When V2CoNi3Sn2 (No. 224) is calculated with MACE-MPA-0 (machine-learned potential), the highest zone-centre vibration of the computed cell is 223.7 cm⁻¹.